Computed values

Within DFT (PBEsol), Hf₆CuTeSe (No. 174) is found to have a cell volume per atom of 19.3 Å³/atom. AuAl (No. 11) was studied in PET-OMAD-S (machine-learned potential) (remark: doubtful: it relaxed to a cell whose proportions differ from the given one's by over 8%), where its cell volume per atom equals 17.0 Å³/atom. InVF₆ (No. 225) was studied in DFT (PBEsol), where its cell volume per atom equals 16.0 Å³/atom. BaSn2O3 (C2/c) (at 0.5 GPa) was studied in DFT (r2SCAN), where its cell volume per atom equals 20.7 Å³/atom.